Computed values

At the transition-state theory on r2SCAN+rVV10 level, the reaction O-H* + Si(nPr)Cl3 → O-SiCl3* + C3H8 (first ligand exchange) on α-cristobalite SiO2(101) with 4.9 single silanols per nm² (1.63 nm² cell) (remark: this method missed its lab check on barriers) shows a log rate (base 10, s⁻¹ per free site) with the gas at 1 Torr as the initial state, at 100 °C of -18.5, a log rate (base 10, s⁻¹ per free site) with the gas at 1 Torr as the initial state, at 200 °C of -14.8, a log rate (base 10, s⁻¹ per free site) with the gas at 1 Torr as the initial state, at 300 °C of -12.4, a log rate (base 10, s⁻¹ per free site) with the gas at 1 Torr as the initial state, at 400 °C of -10.7, a lg(k/s⁻¹), adsorbed state → TS, at 100 °C of -12.9 and a lg(k/s⁻¹), adsorbed state → TS, at 200 °C of -7.8.